First-principles data

Q: What does r²SCAN+U shifted to the HSE06 gap give for triclinic Ca4Zn3FeSi8O24 (space group P1)?
A: The refractive index in the long-wavelength limit is 1.73, the high-frequency relative permittivity is 3.00, the optical constant n at 589 nm is 1.75, the birefringence in the long-wavelength limit is 0.033, the birefringence Δn at 589 nm is 0.034 and the Abbe number V_d is 59.

Q: What does r²SCAN shifted to the HSE06 gap give for CaZn2Ti8O19 (space group P1)?
A: The refractive index in the long-wavelength limit is 2.24, the high-frequency relative permittivity is 5.03, the optical constant n at 589 nm is 2.32, the birefringence in the long-wavelength limit is 0.055, the birefringence Δn at 589 nm is 0.058 and the Abbe number V_d is 22.

Q: What does r2SCAN give for trigonal BaLaCu2Si2 (space group P-3m1)?
A: The energy width ΔE of the hyperbolic window is 0.00 eV and the absorptive part ε_2 of the interband dielectric function averaged from 800 to 2500 nm is 28.

Task: estimate the r²SCAN+U result for BiGa2CrO6 (space group C2/c).
Answer: absolute local spin moment on Cr including SOC 2.44 μ_B

Task: estimate the r2SCAN result for rhombohedral Sc4Pd2AgAu (space group R-3m).
Answer: Sc 3d contribution to N(E_F) in states per eV per Sc atom 0.84, Pd 4d contribution to N(E_F) in states per eV per Pd atom 0.22, Ag 4d contribution to N(E_F) in states per eV per Ag atom 0.072 and Au 5d contribution to N(E_F) in states per eV per Au atom 0.12

Q: What does r²SCAN+rVV10 give for monoclinic Sr2P7Cl (space group C2/c)?
A: The closest P–P contact distance is 2.14 Å, the shortest Sr–Cl bond length is 2.92 Å and the shortest Sr–P bond length is 3.07 Å.

Task: estimate the r²SCAN+rVV10 result for monoclinic Al(NH3)2I3 (space group C2/m).
Answer: 5p orbital population per I atom (occupied states) 5.4 and iodine 5p band centre (filled states only, valence band top at zero) -1.47 eV

Q: What does HSE06 give for orthorhombic ZnTe2O5 (space group Pbcn)?
A: The calculated band-gap energy is 3.34 eV.

Task: estimate the r2SCAN result for tetragonal Sc2Ga9Al (space group P4/mmm).
Answer: unscreened free-carrier plasma energy ħω_p 6.34 eV, minimum unscreened ħω_p over polarizations 5.40 eV, position of the lowest plasmon resonance 14.45 eV, localized surface plasmon resonance quality factor −ε_1/ε_2 at 633 nm 0.84, percentage of solar radiation absorbed by an opaque slab 21 % and visible light transmittance of a 10 nm film 10 %

Q: What does r2SCAN give for RuSbP (space group Pmn21)?
A: The ∂E_g/∂p is 1.3 meV/GPa, the calculated V(dE_g/dV) is -0.20 eV, the calculated logarithmic volume derivative of the minimum direct bandgap is -1.07 eV and the bulk modulus (K) is 152 GPa.

Task: estimate the r²SCAN+rVV10 result for rhombohedral Au2BiSb2 (space group R-3m).
Answer: optical absorption per unit volume of a small spherical particle in water between 400 and 700 nm 15 μm²/μm³ and optical absorption per unit volume of a small spherical particle in water between 700 and 1350 nm 4.6 μm²/μm³

Task: estimate the r2SCAN result for La2PtGe2 (space group C2/m).
Answer: color coordinate L* 73, CIELAB red-green coordinate a* 0.00, CIE 1976 b* coordinate 5 and CIE 1976 a,b chroma 5

Q: What does r2SCAN give for hexagonal TbCuPb (space group P63mc)?
A: The main component V_zz of the EFG tensor at Cu is -0.04 ×10²¹ V/m², the main component V_zz of the EFG tensor at Pb is 15.9 ×10²¹ V/m² and the (V_xx − V_yy)/V_zz at the Pb site is 0.00.

Task: estimate the r²SCAN+rVV10 result for rhombohedral NaSbTeS (space group R3m).
Answer: V/N 26.6 Å³ per atom

Task: estimate the r2SCAN result for monoclinic Sc2Fe17C2 (space group C2/m).
Answer: mean atoms-in-molecules (AIM) charge on Sc 1.67 e, mean atoms-in-molecules (AIM) charge on Fe -0.03 e and mean atoms-in-molecules (AIM) charge on C -1.45 e

Q: What does r2SCAN give for orthorhombic Cs2AgAu (space group Amm2)?
A: The V/N is 42.0 Å³ per atom.

Task: estimate the r²SCAN+rVV10 result for monoclinic MnInSn2S5 (space group P21).
Answer: elastic constant C44 21.1 GPa, elastic constant C55 3.1 GPa, elastic constant C66 9.6 GPa, elastic constant C15 -0.2 GPa, elastic constant C25 -2.3 GPa and elastic constant C35 6.5 GPa

Task: estimate the r2SCAN result for tetragonal Mg2Ir5B2As (space group P4/mbm).
Answer: Ir 5d contribution to N(E_F) in states per eV per Ir atom 0.31, B 2p contribution to N(E_F) in states per eV per B atom 0.090, As 4s contribution to N(E_F) in states per eV per As atom 0.14 and As 4p contribution to N(E_F) in states per eV per As atom 0.25

Q: What does r2SCAN give for tetragonal LaNiAs2 (space group P4/nmm)?
A: The La 5d contribution to N(E_F) in states per eV per La atom is 0.66, the La 4f contribution to N(E_F) in states per eV per La atom is 0.12, the Ni 3d contribution to N(E_F) in states per eV per Ni atom is 1.36, the As 4s contribution to N(E_F) in states per eV per As atom is 0.030 and the As 4p contribution to N(E_F) in states per eV per As atom is 0.49.

Q: What does r2SCAN give for tetragonal Co2Pd2AsP (space group P4mm) (remark: metallic, and in good metals electrons carry most of the heat)?
A: The carrier thermal conductivity at 300 K according to the Wiedemann–Franz law is 27 W/m·K, the B/G is 2.85, the speed of longitudinal sound waves is 5.36 km s⁻¹, the shear-wave speed c_s is 2.62 km s⁻¹, the average sound speed v_avg is 2.95 km s⁻¹, the Debye temperature is 372 K and the glass limit of κ_lat is 1.1 W/m·K.

Q: What does r2SCAN give for TbNi4P2 (space group P42/mnm)?
A: The main component V_zz of the EFG tensor at Ni is -1.63 ×10²¹ V/m², the (V_xx − V_yy)/V_zz at the Ni site is 0.20, the magnitude of the Ni quadrupole coupling constant is 6.39 MHz, the max. NQR freq. (Ni) is 3.22 MHz, the main component V_zz of the EFG tensor at P is 2.67 ×10²¹ V/m² and the (V_xx − V_yy)/V_zz at the P site is 0.77.

Task: estimate the r2SCAN result for orthorhombic SrHg2 (space group Imma) (remark: metallic, and in good metals electrons carry most of the heat).
Answer: B/G 2.32, speed of longitudinal sound waves 2.29 km s⁻¹, shear-wave speed c_s 1.20 km s⁻¹, average sound speed v_avg 1.34 km s⁻¹, Debye temperature 130 K and glass limit of κ_lat 0.28 W/m·K

Q: What does r2SCAN give for orthorhombic La2YPt (space group Pnma)?
A: The net spin moment is 0.10 μB per atom.

Q: What does r²SCAN+rVV10 give for C6H6AgNO4 (space group P21/c)?
A: The elastic constant C44 is 19.8 GPa, the elastic constant C55 is 14.4 GPa, the elastic constant C66 is 7.5 GPa, the elastic constant C15 is -3.0 GPa, the elastic constant C25 is -15.3 GPa and the elastic constant C35 is -12.3 GPa.

Task: estimate the r2SCAN result for NaTi2N3 (space group Cmcm).
Answer: effective mass of holes in the b direction 0.088 m0, c-axis hole effective mass 0.21 m0 and hole mass along the a-axis 8.5 m0

Q: What does r2SCAN give for YMgAg2 (space group P63/mmc)?
A: The bulk modulus B is 71 GPa.

Task: estimate the r²SCAN shifted to the HSE06 gap result for monoclinic NaAgS2O3·H2O (space group Pc).
Answer: refractive index in the long-wavelength limit 1.80, high-frequency relative permittivity 3.22, optical constant n at 589 nm 1.84, birefringence in the long-wavelength limit 0.040, birefringence Δn at 589 nm 0.045 and Abbe number V_d 26
Measurements on NaAgS2O3(H2O) (phase not stated) find a refractive index of 1.715 (at 589 nm, middle principal value).

Task: estimate the r2SCAN result for Bi2PuO4Te (space group P4/mmm).
Answer: saturation magnetisation μ_0M_s 0.34 T and spin polarization at E_F 75 %

Task: estimate the r2SCAN result for monoclinic La2Zn2Al3 (space group C2/m).
Answer: unscreened free-carrier plasma energy ħω_p 3.56 eV, minimum unscreened ħω_p over polarizations 3.27 eV, position of the lowest plasmon resonance 12.73 eV, localized surface plasmon resonance quality factor −ε_1/ε_2 at 633 nm 0.01, percentage of solar radiation absorbed by an opaque slab 40 % and visible light transmittance of a 10 nm film 16 %

Q: What does r2SCAN give for orthorhombic La3ReO8 (space group Cmcm)?
A: The energy above the ground-state hull is 17 meV/atom, the atomization energy per atom is 6.59 eV per atom, the mass per unit volume is 7.19 g/cc and the formation enthalpy with spin-orbit coupling is -3.084 eV per atom.

Q: What does HSE06 give for triclinic C10H5F3N4S (space group P-1)?
A: The calculated band-gap energy is 3.18 eV.

Q: What does r²SCAN+rVV10 give for monoclinic Ba2AgBi2 (space group C2/m)?
A: The mean Bader atomic volume of barium is 30.6 Å³, the mean Bader atomic volume of silver is 28.5 Å³ and the mean Bader atomic volume of bismuth is 46.3 Å³.